Computed values

PBEsol run on Al2Lu in Fd-3m, random substitution of lutetium by aluminum, 5.9 defects per 100 lattice sites, i.e. 18% of the Lu sublattice finished: typical nearest-neighbor distance d(Lu–Lu) = 3.33 angstrom, typical distance d(Lu–Al) to the closest Al atom = 3.11 angstrom, typical nearest-neighbor distance d(Al–Al) = 2.69 angstrom